DFT results

- amorphous InGaZnO4 of low density (5.24 g/cm³), O atom (neighbours Zn at 1.92 Å (which has 3 O), Zn at 1.94 Å (4 O), In at 2.08 Å (5 O); 2.77 Å from the defect) at interstitial H (charge -1; as H on metal; nearest metals Zn at 1.8 Å, In at 1.9 Å, In at 2.8 Å, Ga at 2.8 Å and In at 3.1 Å): r2SCAN meta-GGA (remark: not checked against measurements; a learned potential made the glass; usually not the lowest form at this charge; without the cell's charged background, about 0.2 eV higher per unit of positive charge; with the core hole its sign may differ) initial-state O 1s binding-energy shift (relative to its element's mean in the defect-free film) -0.52 eV, initial-state O 1s binding-energy shift (relative to the same atom without the defect) -0.88 eV